DFT results

| Compound | System | Method | Remark | Adsorption energy penalty vs. the clean surface (positive = weaker binding) [eV] |
|---|---|---|---|---|
| CH3CH2I adsorbed on the Rh(111) surface with 1.9 preadsorbed EtCp ligands per nm² | 1.57 nm² cell | optB88-vdW//rev-vdW-DF2 | the same calculation in rev-vdW-DF2 missed its lab check on clean surfaces; the clean surface's cell may differ in width | 0.15 |
| Ir(acac)(CO)2 adsorbed on Ir(211) precovered with 2.2 B per nm² | 1.82 nm² cell, acac: acetylacetonate | rev-vdW-DF2 | this method missed its lab check on clean surfaces; it binds differently on the clean surface | 0.83 |
| H2 adsorbed on Mo(321) precovered with 7.2 Cl per nm² | 1.11 nm² cell | rev-vdW-DF2 | this method missed its lab check on clean surfaces; it may split as it lands | 0.21 |
| HCOOH adsorbed at Ru(10-15) with 1.2 nm⁻² of pre-adsorbed chd | 1.69 nm² cell, chd: 1,3-cyclohexadiene | RPBE//rev-vdW-DF2 | the same calculation in rev-vdW-DF2 missed its lab check on clean surfaces; an adsorbed state may be short-lived; the clean surface's cell may differ in width | 0.22 |